r2SCAN+rVV10 run on a-SiBCN containing 8 at.% H (Si28B24N54C8H10 cell), reaction B-N + H2O → B-OH + H-N of one molecule with one B-N bond, at one 1.44 Å bond picked for a low product, with the attacked B bonded to 2 N and 1 C, and the leaving N to 1 H and 2 B at angles of 104° and 114° to the bond, with the molecule beside it, before it reacts (remark: the glass is a bond-switching model) finished: partial charge of the attacked boron from Bader analysis = 2.15 e, net Bader charge on the departing N = -2.00 e, q_Bader(O of the molecule) = -1.30 e, Bader charge on the transferred H atom = 0.62 e